Relaxed structures from a DFT study of an In dangling bond (backed by two As and two O) near the interface of Al2O3 on In-terminated InAs(001)

They can include metastable forms and reference structures, such as a clean host or a free molecule. Learned potentials proposed many of the starting structures, and made any amorphous part.

A reaction's end (Al62As40H3In48O105, net moment 1 μB), relaxed in r2SCAN:
258
Lattice="12.2171 0 0 0 12.2171 0 -0.1269 -0.2775 28.9809" pbc="T T T"
In 3.289 5.434 0.018
O 10.127 10.03 0.008
In 2.692 0.168 0.324
In 8.943 6.122 0.528
In 6.307 8.73 0.498
In 11.932 9.028 0.46
In 6.165 2.958 0.586
In 9.205 11.852 0.618
As 1.385 4.175 1.43
As 4.442 7.307 1.633
As 1.45 10.563 1.761
As 10.735 1.324 1.895
As 4.406 1.477 1.857
As 10.634 7.398 2.044
As 7.401 10.589 1.982
As 7.549 4.558 2.093
In 0.07 5.786 3.211
In 2.998 8.953 3.182
In 9.162 2.924 3.346
In 2.855 2.999 3.321
In 9.057 9.025 3.379
In 0.022 12.044 3.432
In 5.891 12.133 3.426
In 5.905 6.019 3.465
As 7.558 1.403 4.839
As 1.496 7.426 4.764
As 1.48 1.409 4.93
As 4.402 4.437 4.928
As 10.711 4.41 4.868
As 7.516 7.527 4.917
As 4.433 10.477 4.853
As 10.621 10.538 4.894
In 9.102 5.95 6.326
In 12.167 8.941 6.325
In 6.013 2.9 6.375
In 6.013 9.044 6.431
In 2.979 12.045 6.406
In 9.069 12.087 6.383
In 12.136 2.884 6.453
In 2.932 5.995 6.452
As 4.514 1.355 7.928
As 7.567 4.428 7.871
As 10.633 7.441 7.887
As 1.428 10.513 7.889
As 7.534 10.592 7.936
As 10.572 1.385 7.951
As 1.42 4.433 7.973
As 4.499 7.504 7.951
In 2.969 2.885 9.442
In 6.001 5.89 9.413
In 9.118 9.03 9.352
In 3.008 9.082 9.447
In 12.119 12.045 9.412
In 9.053 2.935 9.466
In 12.075 5.908 9.505
In 6.027 12.093 9.517
As 7.566 7.476 10.842
As 1.496 7.463 10.868
As 10.61 10.525 10.937
As 1.4 1.376 10.959
As 7.553 1.432 11.028
As 4.524 4.348 10.989
As 4.495 10.585 11.048
As 10.532 4.411 11.095
In 2.985 5.944 12.416
In 0.011 8.998 12.358
In 2.955 -0.044 12.542
In 6.057 8.948 12.497
In 9.107 12.078 12.464
In 12.086 2.818 12.569
In 5.995 2.856 12.64
In 9.033 6.017 12.641
H 7.647 7.405 13.146
As 4.427 7.479 13.944
As 10.8 7.533 13.936
As 7.466 10.66 13.927
As 1.447 4.424 13.967
As 1.409 10.568 13.962
As 10.665 1.197 14.179
As 4.43 1.375 14.233
As 7.444 4.455 14.187
In 9.229 9.27 15.201
In 8.778 2.545 15.363
In 3.208 3.32 15.541
In 0.02 5.954 15.516
H 8.748 6.744 15.48
In 2.948 9.147 15.494
In 5.849 6.042 15.688
O 8.097 7.419 15.704
In 12.043 11.683 15.74
In 5.861 11.863 15.74
O 7.196 1.292 15.999
O 4.752 10.055 16.145
O 11.016 9.926 16.293
O 4.024 5.049 16.498
O 10.819 5.106 16.643
O 1.352 6.676 17.027
O 1.203 0.101 17.227
O 6.215 7.426 17.239
O 3.638 7.77 17.155
O 8.257 9.708 17.223
O 2.39 2.637 17.344
Al 5.093 8.754 17.308
O 8.909 2.645 17.414
O 1.71 9.664 17.462
Al 3.022 6.09 17.575
O 9.8 7.709 17.609
Al 7.94 7.913 17.556
Al 7.265 1.341 17.77
O 11.452 1.788 17.778
O 8.171 5.344 17.822
Al 9.843 5.93 17.756
Al 0.924 1.707 17.927
Al 10.798 9.159 17.872
O 5.995 0.082 17.953
Al 1.395 8.088 18.124
O 8.669 0.406 18.393
Al 1.849 11.16 18.392
Al 8.655 10.886 18.481
Al 8.206 3.772 18.567
O 5.698 9.651 18.646
Al 9.971 1.727 18.695
O 6.719 2.773 18.735
O 10.417 10.623 18.801
O 12.058 8.459 18.934
O 3.418 11.477 18.94
Al 2.936 3.142 18.974
O 2.614 4.88 18.959
Al 5.098 11.258 19.034
O 2.433 7.359 19.347
O 5.517 5.102 19.424
O 7.656 7.666 19.359
O 10.042 5.863 19.486
O 1.582 2.141 19.593
O 9.193 3.017 19.846
Al 6.38 6.494 19.85
O 8.035 10.215 19.942
O 0.772 11.533 19.878
O 4.223 2.633 20.099
Al 5.796 3.525 20.057
Al 11.177 11.503 20.141
Al 6.582 9.156 20.207
O 10.605 0.931 20.29
O 5.286 7.817 20.328
Al 1.95 5.711 20.428
O 0.237 6.185 20.369
O 11.532 3.407 20.487
Al 11.13 5.059 20.589
Al 11.66 7.831 20.577
Al 3.581 7.91 20.574
Al 9.026 6.665 20.77
O 5.552 10.801 20.797
O 9.916 8.179 20.94
Al 0.823 2.808 21.038
O 7.447 6.065 21.232
O 2.993 9.421 21.254
Al 1.531 -0.054 21.412
Al 10.089 2.395 21.353
Al 8.939 9.744 21.42
O 3.114 6.5 21.515
O 10.612 10.548 21.529
O 3.288 0.091 21.632
O 6.692 3.58 21.585
O 1.719 4.232 21.573
O 5.917 1.092 21.673
Al 4.218 1.65 21.659
O 10.082 5.57 21.882
O 7.369 8.809 21.934
O 0.31 8.291 21.983
Al 4.088 10.662 21.952
O 0.826 1.408 22.1
Al 6.595 11.742 22.25
O 8.768 1.677 22.34
O 8.276 11.173 22.339
Al 1.672 9.344 22.524
O 0.854 10.94 22.47
Al 7.075 2.178 22.615
Al 7.094 5.154 22.708
O 10.979 2.977 22.922
O 3.826 2.709 22.951
O 5.291 5.17 23.015
Al 4.048 6.41 22.977
O 4.839 7.928 23.143
Al 11.429 10.773 23.101
O 5.368 10.944 23.198
Al 8.985 0.205 23.44
Al 1.502 4.589 23.353
O 0.128 5.626 23.401
Al 6.551 8.161 23.384
O 10.857 0.224 23.506
O 8.464 4.343 23.52
Al 12.07 1.709 23.645
Al 10.42 4.994 23.585
O 3.021 10.407 23.615
O 7.165 0.586 23.796
Al 0.023 7.443 23.797
Al 4.797 3.736 23.928
O 1.803 8.234 23.855
O 2.846 5.578 24.047
O 7.244 6.629 23.973
O 6.347 2.853 24.196
O 11.503 9.382 24.183
O 1.073 3.149 24.272
O 10.477 6.751 24.305
Al 4.267 11.327 24.467
O 8.948 11.345 24.943
O 6.584 9.087 24.969
O 4.499 0.705 25.071
Al 8.345 3.634 25.125
Al 2.689 9.18 25.077
O 0.649 0.902 25.23
Al 6.498 1.29 25.34
O 10.075 4.158 25.338
Al 7.502 10.478 25.53
O 4.51 4.523 25.56
Al 3.412 5.951 25.727
O 0.376 7.523 25.695
Al 7.341 6.413 25.765
O 3.59 7.752 25.778
O 4.226 10.163 25.796
O 8.185 2.016 25.905
Al 1.322 2.466 25.872
Al 12.004 9.277 25.905
Al 10.472 6.912 26.035
O 1.455 10.15 26.017
O 7.269 4.635 26.161
Al 5.225 8.441 26.179
O 6.464 11.743 26.227
O 11.405 10.924 26.418
Al 0.7 11.784 26.409
O 8.767 7.124 26.494
Al 9.723 11.186 26.539
Al 4.111 1.405 26.647
O 5.866 6.872 26.554
O 5.66 2.254 26.734
O 2.771 2.395 26.748
Al 5.681 4.057 26.779
Al 10.908 4.04 26.866
O 8.447 9.976 26.925
O 0.181 3.123 27.013
O 10.757 8.446 26.965
O 2.3 5.644 27.061
O 11.412 5.718 27.077
Al 5.131 10.986 27.127
Al 0.771 6.598 27.172
Al 8.741 1.792 27.606
O 9.544 0.229 27.695
O 5.53 9.402 27.728
O 4.062 -0.02 27.755
Al 9.107 8.581 27.765
O 10.062 2.914 27.946
O 0.972 0.358 27.992
H 9.092 5.039 28.038
O 5.032 4.264 28.409
O 0.983 7.578 28.551
In 11.944 2.035 28.802
O 7.569 1.55 28.853
O 8.024 7.736 28.933

A reaction's end (Al62As40H3In48O105, net moment 1 μB), relaxed in HSE06:
258
Lattice="12.2171 0 0 0 12.2171 0 -0.1269 -0.2775 28.9809" pbc="T T T"
In 3.304 5.454 0.015
In 2.689 0.165 0.307
In 6.305 8.781 0.51
In 11.94 8.992 0.512
In 6.152 3.017 0.639
In 8.937 6.14 0.569
In 9.286 11.791 0.642
As 1.397 4.212 1.447
As 4.445 7.338 1.63
As 4.387 1.494 1.846
As 1.445 10.577 1.765
As 10.737 1.337 1.893
As 7.414 10.617 1.985
As 7.542 4.6 2.133
As 10.609 7.42 2.095
In 0.064 5.807 3.235
In 2.99 8.974 3.19
In 2.853 3.014 3.324
In 9.148 2.929 3.351
In 9.038 9.051 3.424
In 0.024 12.066 3.433
In 5.882 12.166 3.416
In 5.893 6.071 3.478
As 7.538 1.429 4.844
As 1.482 7.46 4.771
As 4.427 10.51 4.84
As 1.468 1.437 4.926
As 10.688 4.431 4.863
As 4.393 4.471 4.911
As 7.491 7.562 4.939
As 10.612 10.579 4.893
In 9.077 5.97 6.327
In 12.142 8.976 6.328
In 5.997 2.948 6.371
In 12.122 2.917 6.439
In 2.933 6.026 6.442
In 6 9.098 6.437
In 2.969 12.075 6.394
In 9.053 12.11 6.385
As 4.493 1.401 7.905
As 10.551 1.426 7.927
As 1.409 4.472 7.941
As 7.532 4.477 7.884
As 4.504 7.535 7.938
As 10.575 7.496 7.872
As 1.409 10.554 7.875
As 7.523 10.626 7.947
In 2.943 2.923 9.416
In 9.024 2.961 9.444
In 12.035 5.949 9.432
In 9.057 9.04 9.397
In 3.003 9.112 9.405
In 12.1 12.101 9.387
In 6.016 -0.059 9.49
In 6.012 5.976 9.45
As 1.442 7.513 10.789
As 1.379 1.424 10.946
As 10.562 10.609 10.905
As 7.512 1.495 11.038
As 4.473 4.415 10.96
As 10.548 4.419 11.032
As 7.551 7.51 10.955
As 4.464 10.652 10.996
In 2.853 5.955 12.348
In 0.029 9.12 12.258
In 5.986 9.031 12.432
In 9.06 -0.083 12.471
In 2.945 0.015 12.512
In 9.059 6.003 12.529
In 12.027 2.822 12.559
In 5.955 2.968 12.615
As 4.25 7.589 13.805
As 10.815 7.616 13.782
As 7.451 10.646 13.942
As 1.381 10.653 13.932
As 1.366 4.448 13.984
As 10.579 1.268 14.211
As 4.422 1.437 14.196
As 7.365 4.612 14.186
In 9.393 9.397 15.114
H 7.998 6.663 15.279
In 8.688 2.663 15.376
In 3.118 3.294 15.54
In 0.009 6.098 15.471
In 2.897 9.219 15.473
In 5.447 6.115 15.578
In 12.023 11.743 15.712
In 5.849 11.932 15.7
O 8.662 7.128 15.808
H 9.473 6.492 15.872
O 7.156 1.376 16.022
O 4.678 10.148 16.103
O 11.105 9.908 16.316
O 3.914 4.999 16.544
O 10.565 5.54 16.5
O 6.439 7.713 16.666
O 1.345 6.715 17.037
O 3.835 7.64 17.053
Al 5.156 8.799 17.142
O 8.344 9.811 17.137
O 1.149 0.08 17.258
O 2.379 2.596 17.367
O 8.931 2.707 17.434
Al 7.959 8.081 17.536
O 1.802 9.633 17.494
Al 3.005 6.114 17.645
Al 7.261 1.352 17.782
O 11.477 1.886 17.815
O 9.75 7.823 17.844
O 6.039 0.045 17.934
Al 9.778 6.042 17.939
Al 10.812 9.217 17.912
Al 0.928 1.685 17.979
O 8.171 5.369 18.106
Al 1.374 8.092 18.156
O 8.689 0.453 18.393
Al 1.865 11.159 18.395
Al 8.676 10.938 18.465
O 5.625 9.61 18.588
Al 9.996 1.756 18.714
Al 8.222 3.746 18.654
O 6.736 2.759 18.782
O 10.434 10.686 18.799
O 3.424 11.545 18.916
Al 2.947 3.112 18.978
O 2.603 4.842 18.993
O 12.071 8.491 18.973
Al 5.087 11.238 18.984
O 7.449 7.748 19.203
O 2.527 7.329 19.254
O 5.508 5.116 19.474
O 1.615 2.114 19.639
O 10.191 5.902 19.607
O 9.248 3.016 19.893
Al 6.429 6.479 19.878
O 8.036 10.195 19.885
O 0.788 11.529 19.884
O 4.241 2.621 20.092
Al 5.794 3.53 20.074
Al 6.551 9.142 20.146
Al 11.196 11.509 20.164
O 10.634 0.932 20.304
O 0.326 6.192 20.4
O 5.301 7.788 20.393
O 11.596 3.376 20.545
Al 2.002 5.648 20.479
Al 3.602 7.895 20.544
Al 11.649 7.809 20.583
Al 11.268 5.03 20.672
O 5.545 10.782 20.745
Al 9.169 6.546 20.975
O 9.895 8.134 20.993
Al 0.885 2.78 21.1
O 7.533 6.056 21.223
O 2.986 9.402 21.214
Al 1.544 -0.069 21.421
Al 10.129 2.374 21.392
Al 8.914 9.726 21.388
O 3.127 6.512 21.515
O 10.6 10.517 21.509
O 3.3 0.076 21.618
Al 4.243 1.625 21.641
O 6.72 3.573 21.583
O 1.75 4.22 21.637
O 5.942 1.081 21.653
O 7.357 8.809 21.897
Al 4.088 10.641 21.913
O 10.191 5.476 21.967
O 0.284 8.285 21.982
O 0.849 1.379 22.144
Al 6.599 11.728 22.226
O 8.276 11.165 22.302
O 8.79 1.661 22.354
O 0.842 10.917 22.446
Al 1.664 9.326 22.489
Al 7.096 2.161 22.614
Al 7.106 5.125 22.702
O 3.851 2.692 22.919
O 11.001 2.954 22.98
O 5.31 5.15 23.008
Al 4.069 6.401 22.98
Al 11.42 10.737 23.084
O 4.843 7.914 23.192
O 5.366 10.92 23.153
Al 6.556 8.153 23.349
Al 8.987 0.173 23.431
Al 1.573 4.592 23.434
O 10.858 0.188 23.493
O 8.462 4.316 23.533
O 0.183 5.606 23.468
O 3.015 10.401 23.575
Al 12.082 1.674 23.681
Al 10.504 4.926 23.667
O 7.17 0.556 23.78
Al 0.045 7.436 23.835
O 1.794 8.236 23.82
Al 4.809 3.705 23.919
O 7.268 6.618 23.912
O 2.922 5.597 24.092
O 6.357 2.819 24.184
O 11.486 9.369 24.181
O 1.124 3.132 24.302
O 10.504 6.71 24.319
Al 4.267 11.31 24.424
O 6.59 9.053 24.948
O 8.938 11.311 24.934
O 4.494 0.676 25.041
Al 8.339 3.612 25.134
Al 2.623 9.196 25.063
O 0.591 0.913 25.266
Al 6.505 1.256 25.328
O 10.074 4.142 25.364
Al 7.495 10.444 25.519
O 4.497 4.406 25.555
Al 7.263 6.365 25.696
O 0.427 7.573 25.697
Al 3.622 6.007 25.78
O 3.497 7.823 25.802
O 4.223 10.164 25.754
O 8.187 1.998 25.905
Al 1.33 2.453 25.907
Al 11.965 9.269 25.905
Al 10.397 6.865 26.039
O 1.416 10.188 25.992
Al 5.158 8.452 26.079
O 7.241 4.608 26.157
O 6.458 11.709 26.203
O 5.631 6.754 26.269
Al 0.653 11.786 26.433
O 8.672 7.078 26.461
O 11.367 10.907 26.451
Al 9.686 11.172 26.548
Al 4.117 1.334 26.636
O 5.661 2.178 26.72
O 2.762 2.286 26.787
Al 5.67 3.958 26.767
Al 10.931 4.039 26.886
O 10.688 8.407 26.901
O 8.422 9.953 26.922
O 0.22 3.155 27.048
O 11.447 5.722 27.026
O 2.401 5.697 27.068
Al 0.821 6.612 27.135
Al 5.134 10.936 27.098
Al 8.732 1.796 27.621
O 9.458 0.195 27.715
O 5.537 9.331 27.66
O 4.072 -0.086 27.754
Al 9.082 8.559 27.754
O 10.096 2.878 27.927
O 0.941 0.351 28.014
H 9.227 5.072 28.096
O 5.034 4.247 28.388
O 0.948 7.572 28.538
In 11.976 2.069 28.834
O 7.555 1.688 28.857
O 7.981 7.713 28.9
O 10.013 9.699 28.968

A reaction's end (Al62As40H3In48O105, net moment 1 μB), relaxed in HSE06:
258
Lattice="12.2171 0 0 0 12.2171 0 -0.1269 -0.2775 28.9809" pbc="T T T"
In 3.299 5.467 0.025
In 2.69 0.172 0.314
In 6.322 8.76 0.493
In 11.942 9.014 0.515
In 6.154 3.013 0.619
In 8.945 6.143 0.562
In 9.273 11.806 0.637
As 1.402 4.198 1.45
As 4.464 7.332 1.646
As 1.458 10.578 1.78
As 10.747 1.339 1.89
As 4.404 1.485 1.855
As 7.426 10.597 1.992
As 7.549 4.588 2.129
As 10.624 7.412 2.093
In 0.073 5.795 3.234
In 3.008 8.968 3.197
In 2.865 3.002 3.33
In 9.159 2.928 3.352
In 9.052 9.039 3.426
In 0.026 12.064 3.441
In 5.9 12.146 3.419
In 5.906 6.045 3.492
As 7.557 1.412 4.847
As 1.501 7.441 4.775
As 1.484 1.422 4.94
As 4.403 4.449 4.936
As 10.71 4.411 4.875
As 4.447 10.494 4.857
As 10.628 10.561 4.91
As 7.514 7.539 4.952
In 9.106 5.952 6.34
In 12.171 8.957 6.334
In 6.015 2.914 6.381
In 2.986 12.056 6.408
In 9.071 12.102 6.395
In 12.138 2.893 6.462
In 2.933 6.004 6.459
In 6.012 9.063 6.45
As 4.515 1.37 7.93
As 7.568 4.436 7.882
As 10.635 7.453 7.89
As 1.434 10.527 7.892
As 7.538 10.607 7.947
As 10.575 1.396 7.961
As 1.422 4.442 7.977
As 4.499 7.514 7.958
In 2.969 2.895 9.447
In 6.005 5.905 9.42
In 9.118 9.037 9.358
In 3.005 9.088 9.448
In 12.122 12.054 9.417
In 9.051 2.941 9.475
In 12.076 5.919 9.504
In 6.027 12.11 9.517
As 1.494 7.47 10.868
As 7.565 7.49 10.857
As 10.614 10.532 10.938
As 1.399 1.387 10.965
As 7.553 1.438 11.035
As 4.524 4.36 10.988
As 4.485 10.606 11.039
As 10.535 4.419 11.092
In 2.978 5.948 12.413
In 0.012 9.002 12.356
In 2.953 -0.03 12.546
In 6.042 8.976 12.479
In 9.106 12.078 12.465
In 12.082 2.825 12.573
In 5.995 2.872 12.637
In 9.051 6.009 12.657
H 7.66 7.374 13.1
As 4.423 7.494 13.923
As 10.811 7.537 13.938
As 7.47 10.655 13.925
As 1.444 4.431 13.966
As 1.417 10.566 13.957
As 10.661 1.197 14.176
As 4.433 1.389 14.229
As 7.446 4.457 14.192
In 9.23 9.265 15.2
In 8.763 2.532 15.365
In 3.192 3.318 15.548
In 0.021 5.957 15.523
H 8.787 6.745 15.492
In 2.96 9.152 15.489
In 5.822 6.047 15.658
O 8.133 7.417 15.702
In 12.048 11.672 15.727
In 5.859 11.866 15.73
O 7.192 1.284 16.001
O 4.756 10.056 16.136
O 11.006 9.934 16.292
O 4.013 5.053 16.482
O 10.835 5.127 16.66
O 1.356 6.682 17.023
O 3.642 7.77 17.14
O 1.187 0.097 17.223
O 6.223 7.429 17.19
O 8.269 9.7 17.22
O 2.386 2.63 17.35
Al 5.099 8.749 17.291
O 8.907 2.629 17.41
Al 7.943 7.906 17.547
O 1.712 9.661 17.459
Al 3.019 6.094 17.567
O 9.801 7.705 17.625
Al 7.268 1.326 17.77
O 11.452 1.792 17.784
O 8.19 5.329 17.841
Al 9.85 5.929 17.776
O 5.996 0.066 17.939
Al 0.919 1.702 17.935
Al 10.793 9.156 17.869
Al 1.398 8.088 18.125
O 8.671 0.393 18.388
Al 1.846 11.158 18.383
Al 8.657 10.876 18.479
Al 8.21 3.755 18.566
O 5.689 9.637 18.638
Al 9.971 1.718 18.695
O 6.725 2.756 18.737
O 10.415 10.615 18.803
O 12.058 8.456 18.93
O 3.416 11.471 18.924
Al 2.932 3.141 18.978
O 2.62 4.879 18.954
Al 5.094 11.246 19.02
O 2.442 7.355 19.34
O 7.638 7.662 19.344
O 5.542 5.09 19.424
O 10.056 5.866 19.504
O 1.579 2.144 19.596
O 9.198 3.003 19.841
Al 6.389 6.484 19.861
O 8.028 10.208 19.936
O 0.77 11.535 19.868
O 4.224 2.633 20.095
Al 5.803 3.514 20.056
Al 11.176 11.497 20.139
Al 6.579 9.143 20.194
O 10.605 0.922 20.286
O 5.286 7.804 20.325
Al 1.952 5.707 20.423
O 0.243 6.183 20.37
O 11.529 3.404 20.486
Al 11.141 5.055 20.602
Al 11.655 7.824 20.572
Al 3.585 7.901 20.576
Al 9.04 6.651 20.788
O 5.544 10.798 20.782
O 9.911 8.173 20.942
Al 0.815 2.804 21.045
O 7.458 6.062 21.238
O 2.992 9.413 21.25
Al 1.529 -0.057 21.402
Al 10.09 2.382 21.35
Al 8.929 9.737 21.412
O 3.116 6.491 21.51
O 10.601 10.542 21.523
O 3.285 0.091 21.62
O 6.695 3.573 21.586
O 1.709 4.232 21.574
O 5.918 1.087 21.666
Al 4.222 1.647 21.653
O 10.091 5.566 21.892
O 7.364 8.803 21.925
Al 4.082 10.662 21.935
O 0.3 8.287 21.979
O 0.826 1.399 22.097
Al 6.59 11.736 22.238
O 8.765 1.667 22.337
O 8.267 11.165 22.335
Al 1.665 9.34 22.513
O 0.848 10.934 22.45
Al 7.075 2.169 22.613
Al 7.093 5.146 22.71
O 3.837 2.703 22.946
O 10.981 2.959 22.913
O 5.292 5.162 23.013
Al 4.047 6.397 22.974
O 4.839 7.911 23.134
Al 11.426 10.766 23.088
O 5.359 10.937 23.178
Al 8.979 0.194 23.434
Al 1.497 4.588 23.355
O 0.125 5.623 23.415
Al 6.546 8.152 23.374
O 10.85 0.211 23.499
O 8.464 4.344 23.525
Al 12.063 1.697 23.638
Al 10.419 5.002 23.596
O 3.014 10.406 23.606
O 7.16 0.58 23.789
Al 0.022 7.447 23.8
O 1.794 8.237 23.845
Al 4.801 3.729 23.925
O 2.846 5.574 24.048
O 7.241 6.625 23.97
O 6.353 2.85 24.191
O 11.504 9.386 24.177
O 1.072 3.14 24.262
O 10.48 6.756 24.303
Al 4.268 11.312 24.454
O 8.935 11.34 24.944
O 6.575 9.085 24.957
O 4.497 0.684 25.061
Al 8.336 3.632 25.126
Al 2.668 9.183 25.071
O 0.619 0.905 25.234
Al 6.498 1.285 25.334
O 10.07 4.162 25.334
Al 7.494 10.468 25.529
O 4.503 4.516 25.554
Al 3.421 5.958 25.726
O 0.39 7.538 25.693
Al 7.325 6.404 25.759
O 3.578 7.76 25.763
O 4.215 10.156 25.787
O 8.182 2.015 25.902
Al 1.314 2.46 25.862
Al 11.99 9.281 25.898
Al 10.457 6.902 26.029
O 1.437 10.163 26.01
O 7.259 4.629 26.165
Al 5.212 8.442 26.16
O 6.457 11.733 26.221
O 11.386 10.927 26.428
Al 0.679 11.79 26.413
O 5.839 6.866 26.523
O 8.754 7.099 26.496
Al 9.703 11.182 26.543
Al 4.109 1.385 26.631
O 5.645 2.244 26.708
O 2.762 2.359 26.727
Al 5.67 4.039 26.772
Al 10.916 4.039 26.854
O 10.738 8.439 26.928
O 8.439 9.959 26.919
O 0.2 3.142 27.015
O 2.316 5.676 27.077
O 11.418 5.719 27.056
Al 5.122 10.978 27.111
Al 0.768 6.613 27.168
Al 8.729 1.799 27.61
O 9.478 0.206 27.714
O 5.519 9.397 27.718
O 4.057 -0.033 27.752
Al 9.11 8.566 27.752
O 10.087 2.888 27.918
O 0.962 0.362 27.998
H 9.159 5.029 28.103
O 5.018 4.261 28.4
O 0.953 7.58 28.556
O 7.549 1.663 28.846
In 11.963 2.065 28.802
O 8.025 7.736 28.929
O 10.027 9.724 28.976
